optB88-vdW//r2SCAN+rVV10 gives the reaction O-H* + Ru(chd)(CO)3 → O-Ru(CO)3(chd·H)* (Ru(chd)(CO)3 = tricarbonyl(1,3-cyclohexadiene)ruthenium) at a full inhibitor layer of (dimethylamino)trimethylsilane (bound by SiMe3(NMe2) + H* → SiC3H9* + C2H7N; 2.8 per nm²) on amorphous SiO2 with 4.1×10¹⁴ OH/cm² (simulation cell cross-section 1.45 nm²) (remark: not checked against measurements; from a constrained structure, not a true saddle; one patch of a glass that a learned potential made; the slab has a lower form) an apparent barrier (transition state vs. separated reactants) of 4.01 eV, an activation barrier relative to the adsorbed state of 4.76 eV and a change in transition-state energy on inhibition, inhibited minus uninhibited, most favourable site on each surface of 4.35 eV.
r2SCAN+rVV10 gives the reaction Ru(tmm)(CO)3 → C7H5O3Ru* + H* (by C-H scission; Ru(tmm)(CO)3 = tricarbonyl(trimethylenemethane)ruthenium) at a full inhibitor layer of HCOOH (bound by HCOOH → CHO2* + ½ H2; 7.6 per nm²) on Ru(0001) (clean surface) (simulation cell cross-section 1.57 nm²) (remark: not checked against measurements; a higher saddle may lie on the way; an unconfirmed saddle; the inhibitors move aside, over an unknown barrier) an apparent barrier (transition state vs. separated reactants) of 2.55 eV, an activation barrier relative to the adsorbed state of 3.16 eV and a change in transition-state energy on inhibition, inhibited minus uninhibited, most favourable site on each surface of 6.18 eV.
rev-vdW-DF2//r2SCAN+rVV10 predicts that the reaction O-H* + HfCp(OMe)3 → O-Hf(OMe)3* + CpH (HfCp(OMe)3 = (cyclopentadienyl)trimethoxohafnium) at a full inhibitor layer of bis(dimethylamino)dimethylsilane (bound by SiMe2(NMe2)2 + H* → SiC4H12N* + C2H7N; 1.7 per nm²) on amorphous HfO2 with 6.7×10¹⁴ OH/cm² (simulation cell cross-section 1.19 nm²) (remark: not checked against measurements; one patch of a glass that a learned potential made) has an apparent barrier (transition state vs. separated reactants) of 0.59 eV, an activation barrier relative to the adsorbed state of 1.28 eV, a change in transition-state energy on inhibition, inhibited minus uninhibited, most favourable site on each surface of 1.86 eV, a reaction energy before product desorption, relative to the separated reactants of -1.37 eV and an overall energy change of reaction from isolated reactants to isolated products of -1.02 eV.
r2SCAN+rVV10 gives the reaction HfCp(OMe)3 → C8H13HfO3* + H* (by C-H scission; HfCp(OMe)3 = (cyclopentadienyl)trimethoxohafnium) at a full inhibitor layer of (dimethylamino)trimethylsilane (bound by SiMe3(NMe2) → SiC5H14N* + ½ H2; 2.0 per nm²), less one molecule per cell, on bare W(110) (1.48 nm² cell) (remark: not checked against measurements) an apparent barrier (transition state vs. separated reactants) of -2.46 eV, an activation barrier relative to the adsorbed state of 0.79 eV and a change in transition-state energy on inhibition, inhibited minus uninhibited, most favourable site on each surface of 0.83 eV.
rev-vdW-DF2//r2SCAN+rVV10 gives the reaction CoCp(CO)2 → Co(CO)2* + C5H5* (CoCp(CO)2 = dicarbonyl(cyclopentadienyl)cobalt) on amorphous Al2O3 with 7.2 OH per nm² (1.11 nm² cell) (remark: r2SCAN+rVV10 missed its lab check on barriers; a higher saddle may lie on the way; one patch of a glass that a learned potential made; other bonds change too; the saddle covers only part of the step; the slab has a lower form) an apparent barrier (transition state vs. separated reactants) of 1.57 eV.
HSE06-D3(BJ)//r2SCAN+rVV10 gives the reaction [C4H7O2]* + Ru(EtCp)2 → EtCp* + [C4H7O2]Ru(EtCp) (Ru(EtCp)2 = bis(ethylcyclopentadienyl)ruthenium) at a full inhibitor layer of butanoic acid (bound by nPrCOOH + NH2* → C4H7O2* + NH3; 4.3 per nm²) on amorphous Si3N4 surface with 4.3 NH2 nm⁻² and 4.3 NH nm⁻² (simulation cell cross-section 1.16 nm²) (remark: not checked against measurements; from a constrained structure, not a true saddle; its edge-sharing tetrahedra may be unusually reactive; one patch of a glass that a learned potential made; the slab has a lower form) an apparent barrier (transition state vs. separated reactants) of 7.86 eV and an activation barrier relative to the adsorbed state of 8.68 eV.